Zr7P4 [C2/m] was studied in r²SCAN, where its bare plasma frequency ω_pl equals 2.04 eV, its root mean square (RMS) electron velocity on the Fermi surface equals 2.39 ×10⁵ m/s, its resistivity–mean free path product (ρλ) equals 30.9 ×10⁻¹⁶ Ω m², its plasma frequency along the direction where it is lowest equals 1.68 eV, its largest intraband plasma frequency equals 2.55 eV and its resistivity–mean free path product along the best axis equals 20.8 ×10⁻¹⁶ Ω m². Within r²SCAN, ZnSc3N [Cmcm] is found to have a bare plasma frequency ω_pl of 2.67 eV, a root mean square (RMS) electron velocity on the Fermi surface of 2.75 ×10⁵ m/s, a resistivity–mean free path product (ρλ) of 21.0 ×10⁻¹⁶ Ω m², a plasma frequency along the direction where it is lowest of 1.44 eV, a largest intraband plasma frequency of 3.73 eV and a resistivity–mean free path product along the best axis of 12.1 ×10⁻¹⁶ Ω m².